Simulation summary

GGA-PBE run on rutile hafnium oxide, C replacing O, 1/16 substitution (remark: doubtful: it includes the strain energy of another functional's geometry) finished: substitutional energy = 9.21 eV